Computed values

Ag2ZnIn2S5 (space group C2221) / DFT-r2SCAN / ΔEf: -0.65 eV atom⁻¹
cadmium zinc telluride (CdZn₂Te₃) (space group Imm2, no. 44) / DFT-r2SCAN / calculated Eg (direct): 1.48 eV
cobalt distannide (CoSn₂) (space group I4/mcm, no. 140) / r²SCAN+rVV10 / shear modulus: 70 GPa / Young's modulus: 174 GPa
intermetallic Dy₂Fe₁₄Al₃ (space group R-3m, no. 166) / DFT-r2SCAN / volume: 14.1 Å³/atom
potassium erbium zinc oxide (KErZnO₃) (space group Cmcm, no. 63) / DFT-r2SCAN (remark: 4f moments left out) / net spin moment: 0.00 μB per atom
intermetallic TaAu₅ (space group P4/mmm, no. 123), (103) surface, slab: large / RPBE / O adsorption energy (RPBE): -1.151 eV
CdHg₂Se₂Te (space group Cmc2₁, no. 36) / DFT-HSE06 / calculated Eg (direct): 0.45 eV / bandgap calculated with spin–orbit coupling (SOC): 0.28 eV
gallium(III) selenide (Ga₂Se₃) (space group P2₁/m, no. 11) / DFT-r2SCAN / electronic dielectric permittivity εel (r2SCAN meta-GGA): 5.58; vs experimental value: Ga2Se3 (phase not stated): electronic permittivity = 8.9
Al₂Cu₂S₃Te (space group C2, no. 5), (101) surface / DFT-r2SCAN / H₂ adsorption energy ΔE_ads in the molecular state from r2SCAN: -0.05 eV
Be2PN3 (space group Cmc21) / DFT-HSE06 / net spin moment: 0.00 μB per atom
erbium tantalum oxide (ErTa₃O₉) (space group P2₁/m, no. 11) / DFT-r2SCAN / volume: 12.2 Å³/atom
ScAuZn4 (space group I-4m2) / DFT-r2SCAN / volume: 15.8 Å³/atom
1T-palladium ditelluride / vdW-DF-cx / exfoliation energy: 48.5 meV Å⁻²
MnGe3S8F48 (space group C2/m) / r²SCAN+rVV10 / shear modulus: 6 GPa / Young's modulus: 16 GPa
thallium tin sulfide (Tl₂Sn₂S₅) (space group C2/c, no. 15) / r²SCAN+rVV10 / theoretical density: 5.72 g/cm3 / E_hull (compound itself excluded from the hull): 9 meV/atom / cohesive energy Ec: 3.49 eV atom⁻¹; vs experimental value: density = 5.73 g/cm³ (monoclinic, calculated from lattice parameters, X-ray)
gamma-yttrium disilicate, interstitial Br / r²SCAN, against HSE06's band edges / donor ionization energy: 4.33 eV / acceptor ionisation energy (EA − EV): 2.47 eV / distance of the deepest charge transition level from the closer band edge: 2.47 eV
Ca2Ga2GeO7 (space group P-421m) / DFT-r2SCAN / volume: 13.4 Å³/atom
zirconium titanium carbide (Zr₂Ti₂C₃) (space group C2/m, no. 12), (101) surface / DFT-r2SCAN / H₂O adsorption energy ΔE_ads in the molecular state from r2SCAN: -0.90 eV
barium silver hafnium selenide (Ba₂Ag₂HfSe₅) (space group C2/m, no. 12) / an optimally tuned hybrid (PBE-based) / SR exact-exchange weight from optimal tuning: 36.5 % / spatial spread of the Wannier orbital on which the hybrid functional is tuned: 2.97 Å²
LaAg3S3 (space group R-3) / DFT-r2SCAN / volume: 22.9 Å³/atom
BiSb₃Te₆ (space group Cm, no. 8) / r²SCAN+rVV10 / shear modulus: 19 GPa / Young's modulus: 48 GPa; vs experimental value: Bi0.5Sb1.5Te3 (alloy, R-3m): shear modulus = 21.1 GPa (initial sample before powdering, 4 mass% excess Te, ultrasonic), Young's modulus = 42 GPa (polycrystal, hot pressed, PEM)
Ti4N3 (space group R-3m) / r²SCAN+rVV10 / net spin moment: 0.00 μB per atom
tantalum niobium carbide (Ta₅NbC₄) (space group C2/m, no. 12) / DFT-r2SCAN / shear modulus: 151 GPa / Young's modulus: 382 GPa
intermetallic Ti₂TcIr (space group Fm-3m, no. 225), (110) surface / r²SCAN+rVV10 / work function: 4.72 eV